First-principles data

Within DFT-PBE, SnGe3O8 in Pmmm, orthorhombic ((001) biaxial strain, ε = +1.5%) is found to have a longest Ge–neighbour distance in the first coordination sphere of 2.026 Å and a strain perpendicular to the (001) plane of -0.374 %.

Within r²SCAN+D3(BJ), GaAl2BN4 in Amm2 is found to have a mean atomic volume of 13.5 Å^3/atom.

Bi2SbTe3 in P3m1 was studied in hybrid DFT (HSE06) (remark: doubtful: the gap is so narrow that the bands may be crossed or inverted), where its calculated minimum direct band gap equals 0.096 eV.

Within DFT-PBEsol, AlInPSb in R3m, rhombohedral (remark: doubtful: the gap is so narrow that the bands may be crossed or inverted) is found to have a calculated E_gap of 0.11 eV.

Within DFT-PBE, platinum indium phosphide (Pt5InP) in P4/mmm, tetragonal ((110) biaxial strain, ε = +0.5%) is found to have a mean atomic volume of 16.2 Å^3/atom.

Cs3BrI2 in I4/mmm, tetragonal ((001) biaxial strain, ε = -1.5%) was studied in DFT-PBE, where its mean high-frequency relative permittivity equals 2.814.

Within WC, wurtzite cadmium(II) oxide is found to have a frequency of the lowest Γ-point optical mode (negative values denote imaginary frequencies) of 54.32 cm-1.

gold indium antimonide (Au4In7Sb) in Amm2, orthorhombic (uniaxial strain ε = +1.5% along [010]) was studied in PET-OMAD-S (machine-learned potential), where its strain-induced change in total energy equals 0.543 meV/atom and its uniaxial stress (+ tensile, − compressive) equals 0.518 GPa.